Calculated properties

Q: What does r2SCAN+rVV10 give for the reaction O-H* + InEt3 → O-InEt2* + C2H6 (first ligand exchange) on hydroxylated rutile SnO2(110), with 4.7 terminal OH and 4.7 bridging OH per nm² (1.29 nm² cell) (remark: charge probably enters the slab's conduction band, so it's sensitive to the k-mesh and method; sensitive to the slab's thickness)?
A: The ZPE shift of the initial-state adsorption energy (before reaction) is 0.00 eV.

Task: estimate the r2SCAN+rVV10 result for the ligand transfer O* + GeF4 → O-GeF3* + F*, which hands F to a top Si atom (originally bonded to 4 O) on amorphous SiO2 with 1.4 free OH per nm² (cell area 1.45 nm²) (remark: one patch of a glass that a learned potential made; the site is in a strained three-membered ring; the surface is metastable, as it has a lower form).
Answer: zero-point energy change upon adsorption prior to reaction 0.05 eV and ΔE_ZPE for the reaction, from isolated reactants to product 0.05 eV

Task: estimate the r2SCAN+rVV10 result for the ligand transfer F* + BBr3 → Br* + BFBr2, which hands Br to a top Sc atom (originally bonded to 5 F) on ScF3(100) at its fivefold site (1.62 nm² cell).
Answer: zero-point energy change upon adsorption prior to reaction 0.02 eV and zero-point correction to ΔEr, non-interacting reactants to non-interacting products 0.03 eV

Q: What does r2SCAN+rVV10 give for the etch step Cl(g) → Cl (on its neighbour Si), with none of the surface's bonds parted (the first reaction of Cl• near the Si-Si back bond of (*Si)2(*SiCl)SiCl; doped with As; As in place of a subsurface Si, two bonds from the site) on Si(100) 2×1 with both atoms of every dimer bearing one Cl (cell area 1.18 nm²) (remark: without the halogen atom's spin-orbit coupling)?
A: The zero-point energy change upon adsorption prior to reaction is 0.01 eV.

Q: What does r2SCAN+rVV10 give for the reaction O-Zr(NEtMe)3* + H2O → O-Zr(NEtMe)2(OH)* + HNEtMe (co-reactant's ligand exchange; following O-H* + Zr(NEtMe)4 → O-Zr(NEtMe)3* + HNEtMe; the grafted Zr is bonded to one O and one OH of the surface) on hydroxyl-terminated hexagonal La2O3(0001) with a surface OH density of 10.0 nm⁻² (surface supercell of 1.20 nm²)?
A: The ZPE shift of the initial-state adsorption energy (before reaction) is 0.11 eV and the change in the reaction energy on including ZPE, for separated reactants going to separated products is 0.12 eV.

Q: What does r2SCAN+rVV10 give for the reaction AlCl3 → AlCl2* + Cl* (dissociative adsorption) on clean Co(0001) (surface supercell of 0.84 nm²)?
A: The ZPE shift of the initial-state adsorption energy (before reaction) is -0.01 eV.

Task: estimate the r2SCAN+rVV10 result for the etch step (*N)2ZrF2 + HCl(g) → (*N)ZrClF2 + *NH (HCl breaking the Zr-N back bond; once the site has reacted with 1 HF; Zr in place of the reacting Si atom; the site also has a dative bond to *NH; the site also has a dative bond to *NH2) on (0001) surface of β-Si3N4 terminated by NH2 (6.0 nm⁻²) and NH (6.0 nm⁻²) (in-plane cell area of 1.50 nm²) (remark: a proton is already shared or passed in the adsorbed state).
Answer: zero-point energy term in the adsorption energy of the pre-reaction complex 0.18 eV

Q: What does r2SCAN+rVV10 give for the etch step (*C)3Si• + IF5(g) → (*C)3SiF + IF4(g) (the dangling bond taking F from IF5) on 4H-SiC(0001) surface with each topmost Si atom terminated by one H atom (in-plane cell area of 0.98 nm²) (remark: on the hexagonally stacked one of this polytype's two terraces)?
A: The zero-point energy term in the adsorption energy of the pre-reaction complex is 0 eV and the ZPVE term in ΔEr (sep. reactants → sep. products) is -0.02 eV.

Task: estimate the r2SCAN+rVV10 result for the reaction WF6 → WF5* + F* (dissociative adsorption) on clean Rh(111) (surface supercell of 0.99 nm²) (remark: r2SCAN+rVV10's magnetism here may be an artefact).
Answer: ZPE shift of the initial-state adsorption energy (before reaction) -0.01 eV and change in zero-point energy from the separated reactants to the product -0.04 eV